At the HSE06 with spin-orbit coupling where it matters, over all directions level, BaSiS3 (space group P21/c, monoclinic) shows a conduction-band effective mass of 0.93 m₀. According to HSE06 with spin-orbit coupling where it matters, over all directions, ordered BeGeSb0.5P1.5 (space group C2, monoclinic) has a conduction-band effective mass of 0.40 m₀. According to HSE06 with spin-orbit coupling where it matters, over all directions, calcite-type GaBO3 (space group R-3c, rhombohedral) has a conduction-band effective mass of 0.59 m₀. According to HSE06 with spin-orbit coupling where it matters, over all directions, GaGeO3 (space group P-31m, trigonal) has a conduction-band effective mass of 0.30 m₀.